Calculations on orthorhombic CoNiGe$_2$ in Pmn2$_1$, #31 (under +6.75% shear between [001] and [010]) with DFT-PBEsol yield a density of states N(E) averaged over approximately E$_F$ ± 0.2 eV of 0.400 states/eV per atom, a total energy per atom referenced to zero strain of 23.32 meV atom⁻¹ and a shear stress component of 8.459 GPa.